Calculated properties

TiNiCu2, (001) film, about 10 Å thick ({001} on the underlying tetragonal axes), with Ag for the outermost Cu by HSE06 -> electronic DOS in a window of about ±0.2 eV centered on the Fermi energy 0.420 states/eV per atom
Heusler TiCo₂Ge by GGA-PBEsol -> electronic DOS in a window of about ±0.2 eV centered on the Fermi energy 0.423 states/eV per atom, Fermi-surface average of v_F 2.570 10⁵ m/s, spin polarisation near the Fermi level 22.38 %, largest on-site spin moment 1.006 μ_B
Sc6SiSe5, (010) film, about 12 Å thick ({110} on the underlying cubic axes), with Y for the outermost Sc by LDA -> electronic DOS in a window of about ±0.2 eV centered on the Fermi energy 0.562 states/eV per atom
CaHf₂Ir₂ (space group I4/mmm, No. 139), (1 0 0) facet, 8.8 Å film by GGA-PBEsol -> electronic DOS in a window of about ±0.2 eV centered on the Fermi energy 0.827 states/eV per atom
ScNi, slab model of the (110) surface, about 9 Å thick, with Pd for the outermost Ni by BEEF-vdW -> electronic DOS in a window of about ±0.2 eV centered on the Fermi energy 0.705 states/eV per atom
La₃Ni₄Ga₂ (space group C2/m, No. 12), (0 1 0) facet, 8.4 Å film by vdW-DF2 -> electronic DOS in a window of about ±0.2 eV centered on the Fermi energy 0.883 states/eV per atom
alpha-Ti (space group P63/mmc), (10-11) surface, 6.6 Å film by HISS -> electronic DOS in a window of about ±0.2 eV centered on the Fermi energy 0.866 states/eV per atom
BaY₃Ru, slab model of the (001) surface, about 13 Å thick (on the ordered crystal's own axes), with Sr for the outermost Ba by HSE06 -> electronic DOS in a window of about ±0.2 eV centered on the Fermi energy 0.601 states/eV per atom, spin polarisation near the Fermi level 17.03 %, largest on-site spin moment 0.148 μ_B
PtPdSi₂ (space group Pmc2₁, No. 26), (0 1 0) facet, 12.0 Å film by LDA -> electronic DOS in a window of about ±0.2 eV centered on the Fermi energy 0.475 states/eV per atom
VCo3 (space group R-3m), (0001) surface, 19.9 Å film by r2SCAN+rVV10 (remark: doubtful) -> electronic DOS in a window of about ±0.2 eV centered on the Fermi energy 0.679 states/eV per atom, spin polarisation near the Fermi level -73.00 %, largest on-site spin moment 1.757 μ_B
BaPdNiGa (space group R3m) by r²SCAN -> electronic DOS in a window of about ±0.2 eV centered on the Fermi energy 0.489 states/eV per atom, Fermi-surface average of v_F 4.568 10⁵ m/s
ordered Hf₀.₅Ti₀.₅TaGe (space group I4mm, No. 107), (1 0 0) facet, 5.7 Å film by GGA-PBEsol -> electronic DOS in a window of about ±0.2 eV centered on the Fermi energy 1.203 states/eV per atom
CaTaIr (space group P4/nmm, No. 129), (1 0 1) facet, 15.0 Å film by r²SCAN -> electronic DOS in a window of about ±0.2 eV centered on the Fermi energy 0.788 states/eV per atom
CoAgAl₂ (space group P-3m1, No. 164), (11-20) facet, 8.5 Å film by r²SCAN -> electronic DOS in a window of about ±0.2 eV centered on the Fermi energy 0.446 states/eV per atom, spin polarisation near the Fermi level -15.71 %, largest on-site spin moment 1.509 μ_B
CaAgCuSi₂, slab model of the (100) surface, about 8 Å thick, with Zn for the outermost Ag by r²SCAN -> electronic DOS in a window of about ±0.2 eV centered on the Fermi energy 0.354 states/eV per atom
MoPd2Au2 (space group P-3m1) by LDA -> electronic DOS in a window of about ±0.2 eV centered on the Fermi energy 0.789 states/eV per atom
ThCd₂ (space group P6/mmm, No. 191), (11-20) facet, 5.0 Å film by HSE06 (remark: doubtful) -> electronic DOS in a window of about ±0.2 eV centered on the Fermi energy 0.903 states/eV per atom
Mg₂PdAu₆ (space group C2/m, No. 12), (0 1 0) facet, 5.9 Å film by HSE06 -> electronic DOS in a window of about ±0.2 eV centered on the Fermi energy 0.319 states/eV per atom
Ru2CoNi2Al3 (space group R3m), (11-20) surface, 10.2 Å film by GGA-PBEsol -> electronic DOS in a window of about ±0.2 eV centered on the Fermi energy 0.877 states/eV per atom, spin polarisation near the Fermi level -32.26 %, largest on-site spin moment 1.778 μ_B
La3Ir2PtSn3 (space group P-62m), (10-10) surface, 13.0 Å film by HSE12s -> electronic DOS in a window of about ±0.2 eV centered on the Fermi energy 0.437 states/eV per atom
L12 zirconium trialuminide (space group Pm-3m, No. 221) by HSE06 -> electronic DOS in a window of about ±0.2 eV centered on the Fermi energy 0.395 states/eV per atom, Fermi-surface average of v_F 8.168 10⁵ m/s
Sc4Pd2NiZn (space group R-3m), (11-20) surface, 4.6 Å film by HSE03 -> electronic DOS in a window of about ±0.2 eV centered on the Fermi energy 0.816 states/eV per atom
Sr₂IrAuIn₄ (space group Amm2, No. 38), (0 1 0) facet, 9.0 Å film by HSE06 -> electronic DOS in a window of about ±0.2 eV centered on the Fermi energy 0.439 states/eV per atom
cobalt metal (space group P6/mmm, No. 191) by TASK -> electronic DOS in a window of about ±0.2 eV centered on the Fermi energy 0.684 states/eV per atom, Fermi-surface average of v_F 4.003 10⁵ m/s, spin polarisation near the Fermi level -66.54 %, largest on-site spin moment 1.823 μ_B [measured: Co (phase not stated): ordered moment = 1.71 μB (for Co, spin moment, 3d plus 4s, neutron diffraction)]